Computed values

Formula; Space group; Functional; Result
Co13Pt3; P-6m2, no. 187; DFT-PBEsol; "D_calc 12.30 g/cm³; energy relative to the most stable decomposition products 32 meV atom⁻¹; Fermi-level density of states 0.96 per eV per atom"
Hg2ZnTe3; Cc, no. 9; DFT-r2SCAN; atomic volume 32.9 A^3/atom